Simulation summary

formula	symmetry	system	functional	remark	result
copper germanide (Cu₅Ge)	Cmmm	neutral germanium antisite on the copper site (site 1 of 3), simulation box of 36 atoms	HSE06	-	mean density of states in a window of roughly ±0.4 eV centred on E_F 0.221 states/eV per atom
Au4Si	C2221	(110) surface, 14.0 Å film	LDA	doubtful	mean density of states in a window of roughly ±0.2 eV centred on E_F 0.165 states/eV per atom
zirconium platinum silicide (ZrPt₂Si₂)	P4/nmm	(100)-oriented surface, t_film = 7.8 Å	r²SCAN	-	mean density of states in a window of roughly ±0.2 eV centred on E_F 0.415 states/eV per atom
Ba8Ca	I4/mmm	(001) surface, 9.4 Å film	GGA-PBEsol	-	E_vac − E_F 2.39 eV
HfZrI₃BrCl₂	P1	-	rev-vdW-DF2	-	formation enthalpy -1.52 eV per atom
lanthanum yttrium selenide (La₄YSe₅)	I4/mmm	-	r2SCAN+SOC	-	mean density of states in a window of roughly ±0.4 eV centred on E_F 0.566 states/eV per atom
Ta₂Co₁₂AlGa intermetallic	I4/mmm	-	SevenNet-0 (machine-learned potential)	-	G_H 64.14 GPa; polycrystalline Young's modulus (Hill) 174.1 GPa; maximum phonon frequency at Γ (simulation cell) 335.1 cm⁻¹; energy relative to the composition-weighted average of TaCo₆Ga and TaCo₆Al in their P4/mmm forms -3.121 meV/atom; isotropic Poisson ratio (VRH) 0.357; longitudinal sound velocity v_l (polycrystalline) 5.292 km s⁻¹
tungsten molybdenum telluride (W₂MoTe₆)	P6̄m2	bismuth-for-molybdenum substitution, substituted fraction x = 1/4	optB88-vdW	doubtful: the moment doesn't fit the electron count, so bands are partly filled on this k-mesh	total spin moment m_s of the cell 1.233 μ_B; max. atomic spin moment m_s 0.214 μ_B
titanium nickel phosphide (Ti₄Ni₂P₃)	Amm2	vanadium-for-titanium substitution (site 1 of 3), substituted fraction x = 1/16	HISS	-	mean density of states in a window of roughly ±0.4 eV centred on E_F 0.340 states/eV per atom
ScV3O6	R3	-	GGA-PBEsol	-	mean density of states in a window of roughly ±0.4 eV centred on E_F 0.639 states/eV per atom; spin polarization around the Fermi energy 80.19 %; max. atomic spin moment m_s 1.866 μ_B; energy relative to the composition-weighted average of V₂O₃ and Sc₂O₃ in their R3̄c forms 70.79 meV/atom
Bi₄Sb₂S₂Te₇	P1	tin-for-bismuth substitution (site 3 of 4), substituted fraction x = 1/8	r2SCAN+D3(BJ)	doubtful: it includes the strain energy of another functional's geometry	substitution energy E_sub 0.32 eV
Y₂PdGa₇ intermetallic	P4mm	-	HSE06	-	mean density of states in a window of roughly ±0.4 eV centred on E_F 0.232 states/eV per atom